monoclinic FeAuSb₄ (No. 10)
functional: WC
average DOS within approximately ±0.2 eV of the Fermi level: 0.516 states/eV per atom